First-principles data

[r2SCAN] MgHf3N [Pm-3m]: formation energy = -0.74 eV per atom
[PET-OMat-S (machine-learned potential)] Cu3IrCd8 [No. 221]: formation energy = 0.12 eV per atom
[rev-vdW-DF2] Ge4OF6 [No. 146]: formation energy = -1.99 eV per atom
[optB88-vdW] Mo3Co2Cu3 [No. 155] (remark: doubtful: it includes the strain energy of another functional's geometry): formation energy = 0.33 eV per atom
[PBEsol] OsIn3 [No. 136]: formation energy = 0.03 eV per atom
[LDA] C7Si [No. 115] (remark: doubtful: it includes the strain energy of another functional's geometry): formation energy = 0.32 eV per atom
[PBEsol] Ba2Zn2As2O [No. 139]: formation energy = -0.98 eV per atom
[mBEEF] AlCuS2 [No. 166] (remark: doubtful: it includes the strain energy of another functional's geometry): formation energy = -0.82 eV per atom
[BEEF-vdW] Fe2Ga2Se5 [P-3m1] (remark: not the ground state): formation energy = -0.30 eV per atom
[rVV10] LiRhS2 [R-3m] (remark: doubtful: it includes the strain energy of another functional's geometry): formation energy = -0.86 eV per atom
[LAK] Co2Al2Sn [No. 164] (remark: doubtful: it includes the strain energy of another functional's geometry): formation energy = 0.00 eV per atom
[optB86b-vdW] Sr2Mn4Si3Ge [Amm2] (remark: doubtful: it includes the strain energy of another functional's geometry): formation energy = -0.33 eV per atom
[HSE06+D3(BJ)] ZrNbS4 [No. 10]: formation energy = -1.49 eV per atom
[PBEsol] Ti2FeCo9 [P4/mmm]: formation energy = -0.17 eV per atom
[MACE-MPA-0 (machine-learned potential)] SrPbTeO6 [P312]: formation energy = -1.70 eV per atom
[LDA] InB3AsSb3 [No. 38]: formation energy = 0.39 eV per atom
[LAK] BaLaPSe [No. 160]: formation energy = -1.99 eV per atom
[HSE06] BaSrTl2I6 [No. 146] (remark: doubtful: it includes the strain energy of another functional's geometry): formation energy = -1.53 eV per atom
[PBEsol] KAg2PS4 [I-42m]: formation energy = -0.50 eV per atom
[TM] Sc4HfCd5 [No. 123]: formation energy = -0.22 eV per atom
[r²SCAN+D3(BJ)] Nb5Te2 [No. 139]: formation energy = -0.28 eV per atom
[revTPSS] Cd2CoPtN [No. 123] (remark: doubtful: it includes the strain energy of another functional's geometry): formation energy = 0.26 eV per atom
[HSE06] PdCo2PtGe2 [No. 156]: formation energy = -0.05 eV per atom
[r2SCAN] Zr8Co2N [No. 12]: formation energy = -0.50 eV per atom
[SCAN] CsIF2 [No. 166] (remark: doubtful: it includes the strain energy of another functional's geometry): formation energy = -2.07 eV per atom
[r²SCAN+D3(BJ)] HfTi4S10 [No. 164]: formation energy = -1.63 eV per atom
[PBEsol] Cs3RhF6 [R-3]: formation energy = -2.33 eV per atom
[PBEsol] Mn2FeGe [No. 123]: formation energy = -0.13 eV per atom
[MS-PBEl] BaPbMnZn2As2O2 [I4mm] (remark: doubtful: it includes the strain energy of another functional's geometry): formation energy = -0.95 eV per atom
[revTPSS] HgPb3S2SeTe [No. 107] (remark: doubtful: it includes the strain energy of another functional's geometry): formation energy = -0.36 eV per atom
[PBE+U] V2RhSbO6 [No. 1]: formation energy = -1.86 eV per atom
[PET-MAD-S 1.6 (machine-learned potential)] Ca3Tl4Al2 [C2/m]: formation energy = -0.32 eV per atom